crystal & symmetry & case & theory & result \\
\hline
Y₂ScAlO₆ & - & (112̄0) slab, about 8 Å thick, with selenium in place of the outermost oxygen & WC & CBM depth below vacuum 4.24 eV \\
Sc2InAl2N5 & C2/m & - & DFT-PBEsol & static dielectric constant 38.9 \\